Ba2CdO2I2 (#12) / r2SCAN+rVV10 / electron effective mass at 16° from the normal to the ab plane 0.34 m0 / electron effective mass along b 0.40 m0 / effective mass mn* for electrons 16° away from the a axis 0.59 m0
FeCoZnGe (I-4m2) / r2SCAN / stiffness matrix element C11 261 GPa / stiffness matrix element C12 91.0 GPa / stiffness matrix element C13 127 GPa / stiffness matrix element C33 173 GPa / stiffness matrix element C44 77.9 GPa / stiffness matrix element C66 76.3 GPa
Ni5O8 (#12) / r2SCAN+U / stiffness matrix element C44 115 GPa / stiffness matrix element C55 54.9 GPa / stiffness matrix element C66 61.2 GPa / stiffness matrix element C15 44.4 GPa / stiffness matrix element C25 4.2 GPa / stiffness matrix element C35 4.5 GPa
Ti2Ni4GaAl (P4/mmm) / r2SCAN / imaginary part of the dielectric constant due to interband transitions at 0.5 eV 35 / imaginary part of the dielectric constant due to interband transitions at 0.75 eV 43 / imaginary part of the dielectric constant due to interband transitions at 1 eV 26 / imaginary part of the dielectric constant due to interband transitions at 1.25 eV 13 / imaginary part of the dielectric constant due to interband transitions at 1.5 eV 10 / imaginary part of the dielectric constant due to interband transitions at 2 eV 17
NiS6F2 (C2/m) / r2SCAN+rVV10 / heat of formation -0.55 eV per atom
Sc2IrCu (#123) / r2SCAN / σ_abs/V for a small spherical nanoparticle in water at λ = 400–700 nm 23 μm²/μm³ / σ_abs/V for a small spherical nanoparticle in water at λ = 700–1350 nm 6.6 μm²/μm³
LaOTeS2 (P4/nmm) / r2SCAN / spectral reflectance R(λ) at 450 nm 48 % / spectral reflectance R(λ) at 550 nm 54 % / spectral reflectance R(λ) at 633 nm 63 % / spectral reflectance R(λ) at 650 nm 64 %
Sc3MnGa2 (#65) / r2SCAN / spectral reflectance R(λ) at 450 nm 47 % / spectral reflectance R(λ) at 550 nm 50 % / spectral reflectance R(λ) at 633 nm 49 % / spectral reflectance R(λ) at 650 nm 49 %